Calculated properties

rhombohedral silicon monophosphide (space group R-3m), two-dimensional crystal, 2 layers by DFT (LDA) → cleavage energy 0.20 J/m2
orthorhombic Nb₃MoCN₂ (100) (space group Immm), 8.7 Å film by PET-MAD-S 1.6 (machine-learned potential) → surface energy 1.58 J/m2
hexagonal Ti₆Cd₂P (space group P-62m) by DFT-PBEsol → volume 16.8 Å³/atom
orthorhombic Ta₄Nb₃W₃ (space group Amm2) by hybrid DFT (HSE06) → density of states within about 0.4 eV of the Fermi level 0.829 states/eV per atom
tetragonal Li₂CuAsS₄ (space group I-42m) by hybrid DFT (HSE06) → calculated widest gap near the Fermi level 2.222 eV, calculated gap between filled and empty levels 2.222 eV
B1 potassium hydride, neutral Cu interstitial, 32-atom cell, H-rich by DFT (LDA) (remark: doubtful: it includes the strain energy of another functional's geometry) → formation energy 1.54 eV
tetragonal Rb₂NiBr₅ (space group I4mm), Rb-site Cs, 1 in 8 by DFT (r2SCAN) → lattice constant a 7.547 Å, lattice constant c 9.787 Å, mean distance from the doped site to its 10 nearest neighbours 3.725 Å, change in volume per atom 1.241 %
tetragonal ReGaSi (110) (space group P4/nmm), 11.2 Å film by hybrid DFT (HSE06) (remark: doubtful: it includes the strain energy of another functional's geometry) → surface energy 2.37 J/m2
monoclinic RuRhCrFeP₄ (space group Pm) by DFT-PBEsol → density of states within about 0.4 eV of the Fermi level 0.619 states/eV per atom, spin polarisation near the Fermi level -20.80 %, shear modulus (Hill average) 108.1 GPa, Young's modulus (Hill average) 278.2 GPa, highest zone-centre vibration of the computed cell 457.7 cm⁻¹, largest spin moment on one atom 0.611 μB
hexagonal PdAuO₂ (space group P6₃/mmc), neutral Pd on the Au site, 32-atom cell by DFT (r2SCAN) → mean outward shift of the defect site's first shell of neighbours -0.024 Å, largest shift of a host atom 0.024 Å
orthorhombic ordered Sn₀.₀₆₂₅Si₀.₄₃₇₅Ge₀.₅ (space group Pmm2), neutral Si vacancy (site 1 of 5), 32-atom cell, from the pure elements by DFT (r2SCAN) → formation energy 1.81 eV
monoclinic MnPd₂Al₄ (space group C2/m) by AM05 → density of states within about 0.4 eV of the Fermi level 0.544 states/eV per atom, spin polarisation near the Fermi level -44.41 %, largest spin moment on one atom 2.744 μB
Sn2TeSe6, neutral Se-on-Sn antisite in a sheet, 27-atom cell by DFT (LDA) → ionization potential 5.73 eV
tetragonal Mg₂ScZn (space group P4mm), Zn-site Cd, 1 in 8 by DFT (r2SCAN) → density of states within about 0.4 eV of the Fermi level 0.634 states/eV per atom
rhombohedral RbLi₂InCl₆ (11-20) (space group R-3), 6.4 Å film by hybrid DFT (HSE06) → mean distance to the nearest neighbour 2.478 Å, distance between the film's outermost nuclei 5.220 Å, shortest distance between two atoms 2.267 Å
monoclinic W₃O₈ (space group P2/c), W-site Ta (site 1 of 2), 1 in 12 by r²SCAN-L (remark: doubtful: it includes the strain energy of another functional's geometry) → substitution energy -2.94 eV